| Formula | Space group | Case | Functional | Remark | Hole effective mass (harmonic mean over directions) [m_e] |
|---|---|---|---|---|---|
| MnSrCl4 | P2/m, No. 10 | - | r2SCAN+rVV10 | doubtful | 1.867 |
| Bi2SrO6 | P-31m, No. 162 | at p = 2.5 GPa | DFT (PBEsol) | - | 3.452 |